Calculations on N2 on a-HfO2 with 6.7 F per nm² (coverage 0.84 per nm², intact) with r²SCAN+rVV10 (remark: one small patch, and a learned potential made the glass; the surface is metastable, as it has a lower form) yield a net Bader charge on the adsorbate of 0.03 e and a vacuum level shift on adsorption of -0.24 eV.
Calculations on a Zn atom (bonded to 3 O; to 4 O without the defect; 2.48 Å from the defect) at an O vacancy (charge 0; the missing O was bonded to 3 In and 1 Zn; nearest metals In at 2.0 Å, In at 2.1 Å, Zn at 2.5 Å, In at 2.7 Å and Zn at 2.9 Å) in amorphous In-Ga-Zn oxide (In:Ga:Zn = 3:1:1) with DFT (r2SCAN) (remark: not checked against measurements; a learned potential made the glass; it may ionize in a larger cell; with the core hole its sign may differ) yield an initial-state Zn 1s binding-energy shift (relative to its element's mean in the defect-free film) of 0.66 eV and an initial-state Zn 1s binding-energy shift (relative to the same atom without the defect) of 0.67 eV.
Calculations on the band of the symmetric Rh-Al stretch of Al bonded to two C and three Rh (mixed with the motion of the slab's own bonds; one mode per cell) at the reacting site after the step AlMe3 → AlMe2* + Me* on bare Rh(111) (1.0 nm² cell) with DFT (PBEsol) (remark: not checked against measurements; the product may have lower forms) yield an infrared intensity (per cell, field normal to the surface) of 3.3 km/mol.
With DFT (r2SCAN), we obtain for a C vacancy near the interface of nitrided SiO2 on the polar faces of 4H-SiC (1.3 Å into the 4H-SiC from interface 1, the Si face, (0001), of 4H-SiC against nitrided SiO2, at a site bonded to 4 Si) (remark: one site in one model; the defect moves or rebonds away from this site; the same calculation in HSE06 missed its lab check) a transition level above valence band of 4H-SiC (+2/+1) of 1.17 eV and a transition level above valence band of 4H-SiC (+1/0) of 1.57 eV.
Calculations on solute Au atoms in VN (space group P-6m2, hexagonal) (rich limits set by the pure elements or spontaneous vacancies, ignoring other compounds) with PBEsol on r²SCAN geometries (remark: the same calculation in r2SCAN missed its lab check; this route is in doubt) yield an equilibrium activation energy of diffusion by V vacancies, from its most stable site (V-rich) of 7.27 eV, an equilibrium activation energy of diffusion by N vacancies, from its most stable site (V-rich) of 5.34 eV, an equilibrium activation energy of diffusion by V vacancies, from its most stable site (N-rich) of 4.52 eV and an equilibrium activation energy of diffusion by N vacancies, from its most stable site (N-rich) of 13.61 eV.
Calculations on an O atom (bonded to 1 In and 2 Ga; 3.30 Å from the defect) at an O vacancy (charge 0; the missing O was bonded to 2 In and 1 Ga; nearest metals Ga at 1.6 Å, In at 1.7 Å, In at 2.7 Å, In at 2.9 Å and Ga at 3.4 Å) in amorphous ternary oxide containing indium and gallium in a mole ratio of 1 to 2 with LAK on r²SCAN geometries (remark: such values missed their lab check; a learned potential made the glass) yield a quadrupole coupling C_Q of ¹⁷O of 5.74 MHz.
With DFT (PBEsol), we obtain for the band of the C-C stretch of CH3 bonded to C (mixed with the wag of CH2 bonded to C and Si; one mode per cell) at the reacting site after the step N-H* + Si(nPr)(OMe)3 → N-Si(nPr)(OMe)2* + MeOH on (0001)-oriented β-Si3N4 with 6.0 NH2 and 6.0 NH surface species per nm² (1.5 nm² cell) (remark: not checked against measurements; the product may have lower forms; rough, from few k-points) an infrared intensity (per cell, summed over both in-plane directions) of 13 km/mol.
Calculations on random substitution of ruthenium by vanadium in Ru (space group P63/mmc, hexagonal) (12.0 per 100 lattice sites) with DFT (PBEsol) yield a root-mean-square displacement of the atoms from their lattice sites of 0.03 Å and a largest principal strain against the perfect crystal at equal volume (in any cell, uncertain by up to 2 points) of 0.3 %.
Calculations on antipolar orthorhombic (Pbca) HfO2 with La on 6.25% of the cation sites and Nb on 6.25% of the cation sites (clamped to the polar phase's (001) plane at +2% biaxial strain, in its own lowest orientation, one quasi-random Hf28La2Nb2O64 cell) with HSE06 on r²SCAN+rVV10 geometries (remark: not checked against measurements) yield a highest filled level relative to the polar Pca21 film's (aligned at the anions) of 0.07 eV and a lowest empty level relative to the polar Pca21 film's (aligned at the anions) of -0.17 eV.
With RPBE//r²SCAN+rVV10, we obtain for the reaction O-AlMe2* + O3 → O-AlMe(CH2-OOOH)* (oxidant's insertion; following O-H* + AlMe3 → O-AlMe2* + CH4; the grafted Al is bonded to one O and one OH of the surface) on hydroxyl-terminated α-Al2O3(0001), 15.3 bridging OH per nm² (1.37 nm² cell) (remark: not checked against measurements; a higher saddle may lie on the way; one determinant describes ozone poorly; other bonds change too) a reverse barrier (largest rise from a minimum to a saddle) of 2.20 eV.
Calculations on the Sn_6 cluster on a 1T-HfS2 monolayer (lowest form found, unreacted with the surface) with r²SCAN+rVV10 (remark: this method missed its lab check) yield a binding energy per atom against isolated adatoms (positive if bound) of 0.79 eV, an energy to detach one atom as an isolated adatom of 1.56 eV, a binding energy per atom against free atoms (positive if bound) of 2.78 eV, an energy to split into adsorbed clusters of 4 and 2 atoms of 1.96 eV and an energy to split into adsorbed clusters of 3 and 3 atoms of 2.74 eV.
Calculations on an O vacancy close to the o-HfO2(100)/a-Al2O3 heterointerface (0.8 Å into the orthorhombic HfO2 from interface 1, at a site bonded to 1 Al + 2 Hf) with HISS (remark: one site in one model; the same calculation in HSE06 missed its lab check) yield a transition level above valence band of orthorhombic HfO2 (+2/+1) of 5.21 eV, a transition level above valence band of orthorhombic HfO2 (+1/0) of 5.36 eV, a transition level above valence band of orthorhombic HfO2 (0/-1) of 6.30 eV and a transition level above valence band of orthorhombic HfO2 (-1/-2) of 6.38 eV.
With DFT (r2SCAN), we obtain for missing O atom with F added, near the boundary of amorphous ZrO2 on amorphous Al2O3 (0.9 Å into the amorphous Al2O3 from interface 1) (remark: one site in one model; shallow levels aren't counted) a stable charge with the Fermi level at the VBM of amorphous ZrO2 of 1 e and a stable charge with the Fermi level at the CBM of amorphous ZrO2 of 0.00 e.
Calculations on thermal ALD of RuAl on Al/Ru-terminated RuAl(110) from Ru(dmbd)(CO)3, then Al(C2H5)3 (doses: 10 Pa for 2 s then 100 Pa for 10 s, with 5 s purges, dmbd: 2,3-dimethylbutadiene) with a mean-field microkinetic model on r²SCAN+rVV10//rev-vdW-DF2 (worse than guessing on published processes) (remark: this model missed its lab check; the model has no sink for the precursor's carbon, so any that stays limits growth; the slab's lower magnetic state isn't used; no growth of RuAl, with solid C favoured; that may be false, as this functional puts deposition too far uphill; not yet steady) yield a net Al growth per cycle (400 °C) of 0.26 atoms/nm² and a net Ru growth per cycle (400 °C) of 0.00 atoms/nm².
With r²SCAN on r²SCAN+rVV10 geometries, we obtain for a C atom (bonded to O and 2 C, and to Pd of the surface; C-O 1.32 Å, C-C 1.46 to 1.51 Å, C-surface Pd 2.19 Å) of intact adsorbed acetylacetone (enol) on bare Pd(111) (coverage 0.95 per nm²) a Bader charge of C (ground state) of 0.70 e, a Bader charge of C (with the core hole, counting its charge) of -0.43 e and an adsorbate's gain of Bader electrons with the core hole (which overstates the charge transfer) of 0.92.
Calculations on an O atom (in C2H4O2; bonded to C, and to Si of the surface) of reacted acetic acid (inserted into a surface Si-Si bond) on bare Si(111), with adatoms and rest atoms (2×2) (coverage 0.65 per nm²) with r²SCAN ΔSCF on r²SCAN+rVV10 geometries (remark: the real surface's full reconstruction is left out; other products may be lower) yield a core-level O 1s binding energy (from the vacuum level of the adsorbate-free surface, calibrated to one measured line) of 536.16 eV.
Calculations on an O atom (bonded to 3 In at 2.04 to 2.17 Å) (the higher in coupling of 2 such) in In2O3 with an amorphous structure (defect-free, quenched sample 7) with HSE06 on r²SCAN geometries (remark: such values missed their lab check; a learned potential made the glass) yield a quadrupole coupling C_Q of ¹⁷O of 5.86 MHz.
Calculations on a Si atom (bonded to 2 Si at 2.35 to 2.48 Å and 1 Ge at 2.40 Å; 2.1 Å from the defect's centre; 6.3 Å into the Si0.5Ge0.5 from the interface) at a Ge vacancy (charge 0; 4.9 Å into the Si0.5Ge0.5 from the interface) in a stack of heteroepitaxial Si0.5Ge0.5 on Si(001) constrained to the substrate's in-plane lattice constant with PBEsol ΔSCF on HSE06 geometries (remark: atoms' shifts narrowly missed their lab check; one small model of the interface; the frozen core made Si's shifts 12% too large in test molecules) yield a core-level Si 2p binding-energy shift (relative to the mean line inside the Si0.5Ge0.5 without the defect) of -0.08 eV, an initial-state part of the Si 2p shift (relative to the mean line inside the Si0.5Ge0.5 without the defect) of 0.33 eV and a final-state (screening) part of the Si 2p shift (relative to the mean line inside the Si0.5Ge0.5 without the defect) of -0.41 eV.
Calculations on a Sc atom occupying a Ga lattice site next to Be in an interstitial position in wurtzite GaN (charge +2, Cs symmetry, local vibrational mode: the highest of 7, mainly a stretch of N-Be) with DFT (r2SCAN) yield a share of the mode's kinetic energy (on the defect's Be) of 0.67, a share of the mode's kinetic energy (on an N 1.63 Å from the defect's Be) of 0.26 and an angle of the motion from the c axis (for the defect's Be) of 90 degrees.
With PBEsol on HSE06 geometries, we obtain for an Al atom occupying a La lattice site next to a Sr atom occupying a La lattice site in hexagonal La2O3 (charge 0, spin 1/2, about C1 symmetry, nucleus: Al with 4 O at 1.79 to 1.81 Å, part of the defect, 3.36 Å from the atom with the most spin) (remark: a lower, rearranged state exists; the isotropic part lacks core polarization) an isotropic ²⁷Al hyperfine coupling a of -6.00 MHz and an axial ²⁷Al hyperfine coupling b (A∥ = a + 2b) of 0.43 MHz.
Calculations on an ordered monolayer of the thiol C11H24OS (R-SH → RS* + ½ H2, R = 11-hydroxyundecyl) on pristine (111) facet of Al (4.15 molecules per nm², 2 per cell) with r²SCAN+rVV10 on rev-vdW-DF2 geometries (remark: this kind of calculation missed its lab check; such changes were mostly too negative; a thicker slab binds a little more weakly) yield a change in work function on coating of -1.08 eV.
Calculations on Cr in an interstitial position in rhombohedral YOF (space group R-3m, rhombohedral) with DFT (r2SCAN) yield a distance from the Cr atom to its nearest neighbour, O (charge +5) of 1.66 Å, a distance from the Cr atom to its nearest neighbour, O (charge +4) of 1.90 Å, a distance from the Cr atom to its nearest neighbour, O (charge +3) of 2.05 Å, a distance from the Cr atom to its nearest neighbour, O (charge +2) of 1.99 Å, a distance from the Cr atom to its nearest neighbour, O (charge +1) of 2.20 Å and a distance from the Cr atom to its nearest neighbour, O (charge 0) of 2.19 Å.
With optB88-vdW//rev-vdW-DF2, we obtain for Cu(CH3CH(CH3)NC(CH3)NC(CH3)CH3) adsorbed on Al/Cu-terminated θ-CuAl2(101) (remark: the same calculation in rev-vdW-DF2 missed its lab check) a formation energy (against Cu(s), CH4(g), NH3(g) and H2(g)) of 5.63 eV.
With DFT (r2SCAN), we obtain for the polar Pca2₁ phase of Hf0.5Zr0.5O2 doped with N on 3.12% of anion sites and compensated by vacancies on 1.56% of O sites ((111) film at -2% biaxial strain, one quasi-random Hf16Zr16O61N2 cell, lowest unconstrained path found for polarization reversal in 32 formula units) (remark: not checked against measurements) a switching barrier of 32.4 meV per formula unit.
With DFT-LDA, we obtain for Hf0.5Zr0.5O2 in the tetragonal P42/nmc structure with Sr replacing 6.25% of the cations, charge-balanced by vacancies on 3.12% of the O sites (clamped to the polar phase's (001) plane at +2% biaxial strain, in its own lowest orientation, one quasi-random Hf15Zr15Sr2O62 cell) (remark: not checked against measurements; the tetragonal cell is distorted, and is tetragonal only on average) a shortest edge of the pseudocubic cell of 4.997 Å, a middle edge of the pseudocubic cell of 5.102 Å and a longest edge of the pseudocubic cell of 5.324 Å.
Calculations on the band of the symmetric Mo-O stretch of O bonded to Mo and two Sn (one mode per cell) at the reacting site after the step MoO2Cl2 → MoO2Cl* + Cl* on clean (110) facet of rutile SnO2 (1.3 nm² cell) with r²SCAN+rVV10 (remark: the product may have lower forms) yield a mean length of the stretching bonds of 1.940 Å, a Cartesian force constant between the bond's two atoms (along the bond) of 11.3 eV/Å² and a share of the named motion in the band of 76 %.
Calculations on a C atom occupying an O lattice site next to a Mg atom occupying a Zr lattice site in monoclinic ZrO2 (space group P21/c, monoclinic) (charge +1, spin 1/2, on the O site with 3 Zr at a mean 2.09 Å, about C1 symmetry, nucleus: Zr with 7 O at 2.05 to 2.30 Å, 3.0 Å from the atom with the most spin) with hybrid DFT (HSE06) (remark: this charge is never the stable one; the isotropic part lacks core polarization) yield an axial ⁹¹Zr hyperfine coupling b (A∥ = a + 2b) of -3.27 MHz.
With RPBE on rescaled rev-vdW-DF2 geometries, we obtain for subsurface interstitial H under the Sc-terminated ScSi(010) surface (axes c < a < b, the most weakly bound atom of an adsorbed layer of 10.3 H atoms/nm² (6 per cell), with the others left on the surface, most stable site 2.15 to 4.3 Å deep) (remark: the same calculation in rev-vdW-DF2 missed its lab check on pure metals) an energy relative to H on the surface of -0.08 eV.
With transition-state theory on RPBE with r²SCAN+rVV10's prefactor, we obtain for an isolated Cr adatom at the B-type step (triangular microfacet) on Ir(111) (remark: the same calculation in r2SCAN+rVV10 missed its lab check on barriers) a rate per path of descending the step by a hop (25 °C) of 7.5e+06 s⁻¹, a rate per path of descending the step by a hop (100 °C) of 9.4e+07 s⁻¹, a rate per path of descending the step by a hop (250 °C) of 1.7e+09 s⁻¹ and a rate per path of descending the step by a hop (400 °C) of 8.3e+09 s⁻¹.
With DFT (r2SCAN), we obtain for a Zn atom (bonded to 4 O; 3.87 Å from the defect) at interstitial H (charge -1; as H on metal; nearest metals Ga at 1.5 Å, Zn at 2.2 Å, Ga at 2.7 Å, Ga at 3.2 Å and Zn at 3.7 Å) in amorphous ternary oxide containing gallium and zinc in a mole ratio of 2 to 1 (remark: such values missed their lab check; a learned potential made the glass; usually not the lowest form at this charge) a quadrupole coupling C_Q of ⁶⁷Zn of 33.7 MHz and a field-gradient asymmetry η of 0.55.
With HSE06 on r²SCAN geometries, we obtain for a Zn atom (bonded to 4 O at 1.91 to 2.01 Å) in amorphous phase of In-Ga-Zn-O with 1:4:1 cation stoichiometry (defect-free, quenched sample 3) (remark: such values missed their lab check; a learned potential made the glass) a quadrupole coupling C_Q of ⁶⁷Zn of -16.8 MHz.
With hybrid DFT (HSE06), we obtain for a C atom occupying an Al lattice site in GaAlSb2 (space group P-4m2, tetragonal) (an ordered alloy) (remark: spin-orbit coupling matters here, and is left out; this method missed its lab check) a transition level above valence band (+1/0) of 0.73 eV and a transition level below conduction band (+1/0) of 0.37 eV.